{"compound": "Sc12Co6Sn", "space_group": "Im-3, no. 204", "method": "DFT (r2SCAN)", "shear modulus μ [GPa]": 44, "Young modulus [GPa]": 112}
{"compound": "Cu2HgSnTe2S2", "space_group": "C2", "method": "r2SCAN+rVV10", "magnetic moment per atom [μB per atom]": 0.00}